KAt [No. 225]
functional: PBEsol
V/N: 46.4 Å3/atom

rubidium silver selenide (RbAg3Se2) [No. 164]
functional: HSE06
calculated widest DOS gap near the Fermi level E_F: 2.570 eV
calculated gap between the highest occupied and lowest unoccupied levels: 2.570 eV

GdH3 [P-3c1], neutral H vacancy (9-fold site), 24-atom cell, Gd-rich
functional: PET-OMat-S (machine-learned potential)
E_form: -0.09 eV

tungsten molybdenum vanadium sulfide (WMo2VS8) [No. 156], Br at the S position (Br_S) (site 4 of 8), 1 in 24
functional: HSE06+D3(BJ)
total spin magnetic moment of the cell: 1.979 μ_B
largest on-site spin moment: 0.715 μ_B

intermetallic Ti2TaMo3(110) slab [No. 99], 4.4 Å film
functional: HSE06
remark: doubtful: it includes the strain energy of another functional's geometry
surface energy γ: 2.53 J/m2

Mg3Sc2SiO8 [Cm]
functional: HSE06+BSE
binding energy E_bind of the lowest momentum-direct exciton: 0.512 eV
lowest bright exciton energy: 5.192 eV
refractive index at 589 nm including excitonic effects: 1.906

intermetallic MoFe3Co [No. 1]
functional: r²SCAN+rVV10
remark: doubtful
density of states within about 0.4 eV of the Fermi energy: 0.570 states/eV per atom
spin polarization around the Fermi energy: -9.40 %
largest on-site spin moment: 2.729 μ_B

intermetallic Ta4W5 [No. 164]
functional: PBEsol
V/N: 16.4 Å3/atom

Nb4AlC3 MAX phase, Li at the Al position (Li_Al), 25% Li
functional: r²SCAN+SOC
density of states within about 0.4 eV of the Fermi energy: 0.314 states/eV per atom

niobium silicide (Nb5Si3) [No. 69]
functional: AM05
density of states within about 0.4 eV of the Fermi energy: 0.425 states/eV per atom

Zr5Te6 [P-3m1]
functional: rev-vdW-DF2
remark: doubtful: it includes the strain energy of another functional's geometry
enthalpy of formation: -0.89 eV/atom

cesium silver tin chloride (CsAgSnCl6) [No. 149], (11-20)-oriented surface, 13.6 Å film
functional: HSE06
ionization potential (IP): 7.43 eV

AgCu4 [I4/mmm], Ni substituting for Cu (next to 12 Cu), 1 in 20
functional: PBEsol
density of states within about 0.4 eV of the Fermi energy: 0.319 states/eV per atom

HfZr3Bi4 [Pmmn], Sn substituting for Bi (site 1 of 3), 1 in 16
functional: HSE06
substitutional energy: 0.15 eV

cadmium mercury zinc sulfide (Cd3Hg4ZnS8) [No. 6]
functional: B3LYP
calculated widest DOS gap near the Fermi level E_F: 1.482 eV
calculated gap between the highest occupied and lowest unoccupied levels: 1.482 eV

intermetallic BaPtIn3 [No. 129], neutral In vacancy defect (v_In) (next to 4 Pt), 30-atom cell, from the pure elements
functional: PBEsol
E_form: 2.25 eV

intermetallic Pd3Ag2Sn [No. 10]
functional: r2SCAN
density of states within about 0.4 eV of the Fermi energy: 0.313 states/eV per atom

LaSbP2(010) slab [No. 8], 7.9 Å film
functional: r2SCAN
EA: 4.37 eV

beta-Nb2C(11-20) slab, 5.4 Å film
functional: PET-MAD-S 1.6 (machine-learned potential)
surface energy γ: 3.16 J/m2

cubic Laves phase ZrCr2, Y at the Zr position (Y_Zr), 1 in 8
functional: r²SCAN+rVV10
remark: doubtful: it includes the strain energy of another functional's geometry
substitutional energy: 1.68 eV

scandium zinc silicide (Sc2Zn3Si) [No. 69], neutral Sc vacancy defect (v_Sc) (next to 2 Sc, 2 Si and 10 Zn), 36-atom cell, from the pure elements
functional: r²SCAN+D3(BJ)-ATM
E_form: 2.92 eV

Ta2Sn2S7Se [No. 156], P at the S position (P_S) (site 1 of 7), 1 in 28
functional: r²SCAN+D3(BJ)
substitutional energy: 2.15 eV

MoPtNi4 [F-43m], neutral Ni vacancy, 24-atom cell
functional: HSE06
density of states within about 0.4 eV of the Fermi energy: 0.482 states/eV per atom

intermetallic Ti3Ru2(110) slab [No. 123], 8.6 Å film
functional: PBEsol
surface energy γ: 2.54 J/m2